DFT results

## Ru Σ7 (0001) twist GB (hcp) with Mg, Γ = 1/1.33 atoms/nm²
r2SCAN results
remark: this method missed its lab check
E_seg at the most favorable segregation site, relative to a substitutional site in bulk Ru (negative if bound): -0.76 eV